Simulation summary

r2SCAN ΔSCF gives an O atom (neighbours Ga at 1.84 Å (which has 4 O), Ga at 1.88 Å (4 O), In at 2.09 Å (6 O)) in a-InGaZnO4 (cooling rate 3 K/ps) (melt-quench model no. 7, without defects) (remark: not checked against measurements; a learned potential made the glass) a core-level O 1s binding-energy shift (relative to its element's mean in the defect-free film) of 0.22 eV.